Computed values

GGA-PBE run on InGaSe2 (space group R3m), sheet, 1 layer finished: theoretical band gap = 1.6 eV